When SnPbGeSi (I212121) is calculated with HSE06 hybrid DFT (remark: doubtful: it includes the strain energy of another functional's geometry), the mixing enthalpy with respect to I212121 Sn2GeSi and I212121 Pb2GeSi is -0.426 meV atom⁻¹.